Calculated properties

* Al2CuRh [P4/mmm, No. 123], (1 1 0) surface, 8.4 Å film: DFT-PBE (remark: doubtful: it includes the strain energy of another functional's geometry) surface energy 1.3 J/m2
* NiPtLaSi2 [I4mm, No. 107], (1 0 0) surface, 8.3 Å film: WC (remark: doubtful: it includes the strain energy of another functional's geometry) surface energy 1.6 J/m2
* ordered Si1.5Ge0.5C [Imm2, No. 44], (1 0 0) surface, 6.2 Å film: PET-OMAD-S (machine-learned potential) surface energy 1.7 J/m2
* ordered Sn0.5Si0.5O2 [I-4, No. 82], (1 0 0) surface, 8.0 Å film: DFT-PBEsol surface energy 0.4 J/m2
* In2AuSb3 [Imm2], (010) surface, 7.0 Å film: DFT-PBEsol surface energy 0.5 J/m2
* monoclinic Ga2S3 [Cc, No. 9], (0 1 0) surface, 13.1 Å film: DFT-PBEsol (remark: doubtful: it includes the strain energy of another functional's geometry) surface energy 0.5 J/m2
* ordered Hg0.5Zn0.5S [P3m1, No. 156], (11-20) surface, 3.9 Å film: PET-MAD-S 1.6 (machine-learned potential) surface energy 0.3 J/m2
* ordered GaP0.5As0.5 [C2/m, No. 12], (0 0 1) surface, 6.7 Å film: PET-OMat-S+D3(BJ) (machine-learned potential) surface energy 0.8 J/m2
* Ga3ScC3 [P-6m2, No. 187], (11-20) surface, 8.6 Å film: PET-MAD-S 1.6 (machine-learned potential) surface energy 0.0 J/m2
* α-GaAgO2 [R-3m, No. 166], (11-20) surface, 7.5 Å film: DFT (LDA) (remark: doubtful: it includes the strain energy of another functional's geometry) surface energy 1.3 J/m2
* ordered CoGe0.5Si0.5 [P2_1, No. 4], (0 0 1) surface, 8.9 Å film: DFT (LDA) surface energy 2.4 J/m2
* VTiO4 [I-4m2, No. 119], (1 0 0) surface, 5.7 Å film: DFT (LDA) (remark: doubtful: it includes the strain energy of another functional's geometry) surface energy 0.9 J/m2
* WP [P-6m2, No. 187], (11-20) surface, 6.4 Å film: PET-MAD-S 1.6 (machine-learned potential) surface energy 2.4 J/m2
* CdHg2Zn2Te5 [Cm], (010) surface, 4.4 Å film: DFT-PBE (remark: doubtful: it includes the strain energy of another functional's geometry) surface energy 0.2 J/m2
* CdZnSeTe [R3m], (11-20) surface, 8.8 Å film: DFT-PBE surface energy 0.2 J/m2
* NiPtSi2 [Pmn2_1, No. 31], (0 1 0) surface, 10.8 Å film: DFT-PBEsol (remark: doubtful: it includes the strain energy of another functional's geometry) surface energy 2.0 J/m2
* YLaO3 [P3m1, No. 156], (11-20) surface, 3.8 Å film: PET-OMat-S (machine-learned potential) surface energy 0.9 J/m2
* MnP-type NiSi [Pnma, No. 62], (0 0 1) surface, 8.3 Å film: DFT-PBE (remark: doubtful: it includes the strain energy of another functional's geometry) surface energy 1.9 J/m2
* Ga2PSb [R3m], (11-20) surface, 8.1 Å film: PET-OMAD-S (machine-learned potential) surface energy 0.5 J/m2
* SnZnPAs [R3m, No. 160], (11-20) surface, 8.3 Å film: PET-OMAD-S (machine-learned potential) surface energy 0.6 J/m2
* Nb2TaC3 [P-3m1, No. 164], (10-10) surface, 5.4 Å film: PET-OMat-S (machine-learned potential) surface energy 2.9 J/m2
* MgGaInO4 [R3m, No. 160], (11-20) surface, 8.4 Å film: DFT-PBE (remark: doubtful: it includes the strain energy of another functional's geometry) surface energy 1.1 J/m2
* GaAlAs2 [Cm], (010) surface, 10.1 Å film: DFT-PBEsol surface energy 0.8 J/m2
* CuCo [P-6m2, No. 187], (11-20) surface, 4.9 Å film: PET-OMat-S (machine-learned potential) surface energy 2.0 J/m2
* hcp Ir [P63/mmc], (10-10) surface, 9.5 Å film: WC (remark: doubtful: it includes the strain energy of another functional's geometry) surface energy 2.6 J/m2
* LiHgTe [Pnma, No. 62], (1 0 0) surface, 11.8 Å film: DFT-PBEsol (remark: doubtful: the cells may differ in a second way, such as a distortion that only some of them made, so their differences needn't come from the stated change) surface energy 0.3 J/m2
* Te [Pm-3m, No. 221], (0 0 1) surface, 9.6 Å film: DFT-r2SCAN surface energy 0.2 J/m2
* wurtzite AlN, (11-20) surface, 7.8 Å film: DFT-PBE surface energy 2.2 J/m2
* PdCo [R-3m, No. 166], (10-10) surface, 6.1 Å film: DFT-PBE (remark: doubtful: it includes the strain energy of another functional's geometry) surface energy 1.6 J/m2
* MgSn [Pmmn], (100) surface, 5.3 Å film: MACE-MPA-0 (machine-learned potential) surface energy 0.5 J/m2
* ordered Hg0.6Zn0.4Se0.4Te0.6 [R3m, No. 160], (11-20) surface, 4.5 Å film: DFT (LDA) (remark: doubtful: it includes the strain energy of another functional's geometry) surface energy 0.3 J/m2
* Ca2N [R-3m, No. 166], (11-20) surface, 5.4 Å film: DFT-PBE surface energy 0.9 J/m2